DFT results

When the gas-phase dissociation AlMe2(SiH3)⁺ → AlMe2⁺ + SiH3 is calculated with ωB97M-V//ωB97X-D3(BJ) (remark: not checked against measurements), the fragmentation energy at 0 K is 0.73 eV.
When P21/c HfO$_{2}$ with 18.8% of the cations replaced by Dy, charge-balanced by O vacancies at 4.69% site concentration (σ = 0, single SQS configuration, Hf$_{26}$Dy$_{6}$O$_{61}$) is calculated with HSE06 hybrid DFT (remark: not checked against measurements; 4f levels left out), the calculated VBM–CBM gap (counting any defect levels) is 5.40 eV.
We ran transition-state theory on rev-vdW-DF2//r²SCAN+rVV10 on the reaction C6H13S* + H2 → HexSH + H* at a full inhibitor layer of hexanethiol (bound by HexSH → C6H13S* + ½ H2; 6.1 per nm²) on clean Cu(111) (1.48 nm² periodic slab, gas held at 10 Pa) (remark: r2SCAN+rVV10 missed its lab check on layers' densities and losses; a higher saddle may lie on the way) and found that its log10 of the rate constant of the reverse reaction in s⁻¹ at 250 °C is 7.5 and its log10 of the reactive sticking probability at 250 °C is -13.4.
We ran PBE0-D3(BJ) on r²SCAN+rVV10 geometries on the reaction Al-O + NH3 → Al-NH2 + H-O of one molecule with one Al-O bond in non-crystalline HfAl$_{2}$O$_{5}$ (one representative bond, d(Al–O) = 1.82 Å, forming ∠Al–O–Al = 98° and 132°, attacked Al bound to 5 O, leaving O to 3 Al) (remark: barely checked against measurements; a learned potential made the glass; other bonds change too; probably about 0.2 eV too low, to judge by coupled cluster on molecules; the search is unsure in glasses with a metal; includes the molecule's move from another atom, where it may react more easily; the attacked bond doesn't fully break) and found that its E$_{act}$ with respect to the molecule's most favorable state next to the bond is 1.57 eV.
We ran ωB97M-V/SMD//B3LYP-D4 on the oxidation of the Si-Si bond in the silicon cluster model SiH$_{2}$(SiH$_{3}$)-SiH$_{3}$ by H$_{2}$SO$_{5}$ in aqueous solution (3 additional explicit water molecules, 1 M preassociated etchant, single-step oxidation) (remark: this method missed its lab check) and found that its E$_{elec}$(RC) rel. to isolated reactants is -19.2 kJ mol⁻¹, its electronic energy of the transition state relative to the separated reactants (2 Si-O bonds form, Si-Si breaks, O-O breaks and 2 H transfers) is 86.6 kJ/mol and its relative electronic energy of the product complex (separated reactants set to zero) is -526.8 kJ mol⁻¹.
When a 7-layer stack of WSe2 in AbA BcB CaC AbA BcB CaC AbA stacking (sites lettered from the bottom, anions in capitals) is calculated with rev-vdW-DF2 with spin-orbit coupling (remark: not checked against measurements), the share of the CBM partial charge density in layer 4 from the bottom is 9 %, the share of the CBM partial charge density in layer 5 from the bottom is 2 %, the share of the CBM partial charge density in layer 6 from the bottom is 0.00 % and the share of the CBM partial charge density in layer 7 from the bottom is 0.00 %.
We ran HISS on Al on Ga's site with added F near the interface of amorphous SiO$_{2}$ on amorphous InGaZnO$_{4}$ (model 2) (within non-crystalline InGaZnO$_{4}$, 6.4 Å from interface no. 1) (remark: one site in one model; the passivant doesn't stay bonded at the defect; not checked against measurements) and found that its binding energy of F relative to a free F atom (positive if bound), charge state 0 before and after binding is 1.64 eV and its energy gain on capture of a free F atom (positive if bound), Fermi level at the a-InGaZnO$_{4}$ conduction band minimum is 3.92 eV.
We ran ωB97M-V//r²SCAN+rVV10 on ClF$_{3}$ adsorbed on bare bixbyite-structured In$_{2}$O$_{3}$(111) (coverage 0.56 per nm², reacted: split into F2Cl (on In and O) and F (on In), 1 Cl-F bond opened) (remark: not checked against measurements; other products may be lower) and found that its ΔE$_{ads}$, reactive, from the gas phase (exothermic < 0) is -4.20 eV.
We ran rev-vdW-DF2 on AlH on the Al/Sc-terminated (111) surface of Al$_{3}$Sc and found that its shortest aluminum-aluminum bond from adsorbate to surface is 2.58 Å and its Al–H bond distance in the adsorbate is 1.59 Å.
We ran r²SCAN+rVV10 on a single palladium adatom on one pseudomorphic layer of Pd on W(110) (remark: not checked against measurements; the added element's arrangement is assumed) and found that its hopping barrier along the easiest diffusion direction is 0.325 eV.
When N substitutional at the Te site of freestanding single-layer 2H-WTe$_{2}$ is calculated with HSE06 hybrid DFT, the ground-state charge for electron chemical potential at midgap is -1 e, the maximum stable charge state is 0.00 e and the lower end of the range of stable charges is -1 e.
When a free pair of neutral manganese and selenium atoms (projectile: Se, target: Mn at rest, energy: lab frame, scattering: classical, potential: repulsive part, state: lowest found) is calculated with scalar-relativistic r²SCAN (remark: not checked against measurements), the stopping cross section due to elastic nuclear collisions at 244 eV is 445 eV Å², the stopping cross section due to elastic nuclear collisions at 731 eV is 828 eV Å², the stopping cross section due to elastic nuclear collisions at 2437 eV is 1440 eV Å² and the stopping cross section due to elastic nuclear collisions at 7312 eV is 2160 eV Å².